CaCl2F8 (space group P4/mcc) by r²SCAN → density ρ 2.53 g/cc, formation energy ΔE_cp relative to the most competing phases 44 meV atom⁻¹, cohesive energy (E_coh) 2.67 eV/atom
Hf25Te52 (space group R-3) by rev-vdW-DF2 → density ρ 7.80 g/cc, formation energy ΔE_cp relative to the most competing phases 30 meV atom⁻¹, N(E_F) 0.29 per eV per atom
TiNbSn2 (space group P6/mmm) by r²SCAN → density ρ 6.81 g/cc, formation energy ΔE_cp relative to the most competing phases 69 meV atom⁻¹, cohesive energy (E_coh) 4.61 eV/atom, N(E_F) 0.50 per eV per atom
MnFe5B3 (space group Cmcm) by r²SCAN → density ρ 7.19 g/cc, formation energy ΔE_cp relative to the most competing phases 36 meV atom⁻¹, cohesive energy (E_coh) 5.24 eV/atom, N(E_F) 0.35 per eV per atom
CaBiSiO4Cl (space group P2/c) by r2SCAN+rVV10 → density ρ 5.26 g/cc, formation energy ΔE_cp relative to the most competing phases 57 meV atom⁻¹, cohesive energy (E_coh) 5.37 eV/atom
CaCo2AlSi2 (space group Cmcm) by r²SCAN → density ρ 4.51 g/cc, formation energy ΔE_cp relative to the most competing phases 74 meV atom⁻¹, cohesive energy (E_coh) 4.55 eV/atom, N(E_F) 0.23 per eV per atom
Sr3La2Sb4 (space group P41212) by r²SCAN → density ρ 5.39 g/cc, formation energy ΔE_cp relative to the most competing phases 32 meV atom⁻¹, cohesive energy (E_coh) 3.97 eV/atom
PrZn3MnN4 (space group P-1) by r²SCAN → density ρ 6.62 g/cc, formation energy ΔE_cp relative to the most competing phases 27 meV atom⁻¹